compound  symmetry  system  theory  result  measured
GaAuSeTe  -  sheet  revPBE  density of states N(E) averaged over approximately EF ± 0.2 eV 0.613 states/eV per atom  -
rutile GeO2  No. 136  -  rev-vdW-DF2  bulk modulus B 201 GPa  bulk modulus 258 GPa (argutite, isothermal)